LDA gives MgPd5P [P4/mmm, tetragonal] a theoretical bandgap of 0.00 eV.
HISS predicts that Zr3BN [R-3, rhombohedral] has a theoretical bandgap of 0.00 eV.